[ωB97X-V] gas-phase ligand exchange Ru(Me-amd)2(CO)2 + BH3 → RuH(Me-amd)(CO)2 + BH2N(C(CH3)(NCH3))(CH3), Me-amd: N,N'-dimethylacetamidinate: new Ru–H bond length in the first product = 1.54 angstrom, Ru–H Mayer bond order in the first product (new bond) = 0.95, q_Ru (Hirshfeld, product 1) = 0.34 e
[ωB97X-D3(BJ)] gas-phase reaction Ru(EtCp)2 + SiH(NH2)3 → RuH(EtCp) + Si(NH2)3(cyclo[C(CH2CH3)CHCHCHCH]), second reactant: a molecular model of a hydride on nitride; surface modeled: silicon nitride: new Ru–H bond length in the first product = 1.66 angstrom, Ru–H Mayer bond order in the first product (new bond) = 0.91, q_Ru (Hirshfeld, product 1) = 0.29 e, Si-C distance (new bond, second product) = 1.92 angstrom, MBO(Si–C) for the new bond in the second product = 0.85, Hirshfeld charge at the Si center of the second product = 0.45 e
[ωB97X-D3(BJ)] the gas-phase ligand exchange Ru(EtCp)2 + AlH3 → RuH(EtCp) + AlH2(EtCp): new Ru–H bond length in the first product = 1.66 angstrom, Ru–H Mayer bond order in the first product (new bond) = 0.91, q_Ru (Hirshfeld, product 1) = 0.29 e, Al-C distance (new bond, second product) = 2.22 angstrom, MBO(Al–C) for the new bond in the second product = 1.87, Hirshfeld charge at the Al center of the second product = 0.39 e
[ωB97X-D3(BJ)] the gas-phase ligand exchange Ru(CH3)Cp(CO)2 + BH3 → RuHCp(CO)2 + BH2CH3: new Ru–H bond length in the first product = 1.58 angstrom, Ru–H Mayer bond order in the first product (new bond) = 0.82, q_Ru (Hirshfeld, product 1) = 0.26 e, B-C distance (new bond, second product) = 1.56 angstrom, MBO(B–C) for the new bond in the second product = 1.16, Hirshfeld charge at the B center of the second product = 0.18 e
[ωB97X-D3(BJ)] gaseous RuH2(PF3)3⁻, doublet, anion of: dihydridotris(trifluorophosphine)ruthenium: ruthenium–hydrogen distance (centre to ligand) = 1.653 angstrom, shortest distance from the central ruthenium atom to a ligand phosphorus atom = 2.134 angstrom, maximum centre-to-ligand Ru–P distance = 2.171 angstrom, angle H-Ru-H = 81 degrees, minimum H-Ru-P angle = 86 degrees, maximum bond angle θ(H-Ru-P) = 163 degrees
[ωB97X-D3(BJ)] gaseous RuH2(PF3)2⁻, doublet, anion of: dihydridobis(trifluorophosphine)ruthenium: ruthenium–hydrogen distance (centre to ligand) = 1.682 angstrom, ruthenium–phosphorus distance (centre to ligand) = 2.145 angstrom, angle H-Ru-H = 83 degrees, minimum H-Ru-P angle = 86 degrees, maximum bond angle θ(H-Ru-P) = 170 degrees, angle P-Ru-P = 104 degrees
[ωB97X-D3(BJ)] gaseous RuHCl⁺, quartet, cation of: chlorohydridoruthenium: R_Ru–H = 1.545 angstrom, R_Ru–Cl = 2.099 angstrom, Cl–Ru–H angle = 87 degrees
[ωB97X-D3(BJ)] gaseous RuH(CO)4⁻, singlet, anion of: tetracarbonylhydridoruthenium: R_Ru–H = 1.654 angstrom, shortest distance from the central ruthenium atom to a ligand carbon atom = 1.907 angstrom, maximum centre-to-ligand Ru–C distance = 1.918 angstrom, smallest ∠(C–Ru–C) = 97 degrees, maximum C–Ru–C valence angle = 119 degrees, minimum C-Ru-H angle = 83 degrees
[ωB97X-D3(BJ)] the gas-phase ligand exchange RuCl2(CO)3 + AlH3 → RuHCl(CO)3 + AlH2Cl: new Ru–H bond length in the first product = 1.54 angstrom, Ru–H Mayer bond order in the first product (new bond) = 0.92, q_Ru (Hirshfeld, product 1) = 0.27 e, Al-Cl distance (new bond, second product) = 2.10 angstrom, MBO(Al–Cl) for the new bond in the second product = 1.18, Hirshfeld charge at the Al center of the second product = 0.52 e
[ωB97X-D3(BJ)] gaseous RuHF3, name: trifluorohydridoruthenium (remark: a ground state's spin is unsure): R_Ru–H = 1.512 angstrom, ruthenium–fluorine distance (centre to ligand) = 1.810 angstrom, angle F-Ru-F = 119 degrees, F–Ru–H angle = 96 degrees
[ωB97X-D3(BJ)] gas-phase ligand exchange Ru(C2H5)Cp(CO)2 + BH3 → RuHCp(CO)2 + BH2CH2CH3: new Ru–H bond length in the first product = 1.58 angstrom, Ru–H Mayer bond order in the first product (new bond) = 0.82, q_Ru (Hirshfeld, product 1) = 0.26 e, B-C distance (new bond, second product) = 1.56 angstrom, MBO(B–C) for the new bond in the second product = 1.10, Hirshfeld charge at the B center of the second product = 0.17 e
[ωB97X-D3(BJ)] vapor-phase ligand metathesis of RuCl2(CO)3 with BH3 giving RuHCl(CO)3 and BH2Cl: new Ru–H bond length in the first product = 1.54 angstrom, Ru–H Mayer bond order in the first product (new bond) = 0.92, q_Ru (Hirshfeld, product 1) = 0.27 e
[ωB97X-D3(BJ)] the gas-phase ligand exchange Ru(dmpd)2 + AlH3 → RuH(dmpd) + AlH2(dmpd), dmpd: 2,4-dimethylpentadienyl: new Ru–H bond length in the first product = 1.64 angstrom, Ru–H Mayer bond order in the first product (new bond) = 0.88, q_Ru (Hirshfeld, product 1) = 0.33 e, Al-C distance (new bond, second product) = 2.00 angstrom, MBO(Al–C) for the new bond in the second product = 1.53, Hirshfeld charge at the Al center of the second product = 0.34 e
[ωB97X-D3(BJ)] gaseous RuH(PF3)3⁻, singlet, anion of: hydridotris(trifluorophosphine)ruthenium: R_Ru–H = 1.663 angstrom, shortest distance from the central ruthenium atom to a ligand phosphorus atom = 2.119 angstrom, maximum centre-to-ligand Ru–P distance = 2.160 angstrom, minimum H-Ru-P angle = 82 degrees, maximum bond angle θ(H-Ru-P) = 178 degrees, smallest ∠(P–Ru–P) = 96 degrees